HSE06, on r2SCAN+rVV10's cells gives Br6 Fr2 Se1 in Fm$\bar{3}$m a pressure derivative of the HSE06 energy gap of -173.7 meV per GPa.
HSE06, on r2SCAN+rVV10's cells gives Cs2TeI6 in Fm-3m a pressure derivative of the HSE06 energy gap of -192.4 meV per GPa and a HSE06 band gap volume deformation potential of 2.69 eV.
HSE06, on r2SCAN+rVV10's cells predicts that antifluorite rubidium selenide in Fm$\bar{3}$m has a pressure derivative of the HSE06 energy gap of 127.8 meV per GPa.
HSE06, on r2SCAN+rVV10's cells gives I1 K3 Na2 Se4 in R$\bar{3}$m a pressure derivative of the HSE06 energy gap of 17.0 meV per GPa.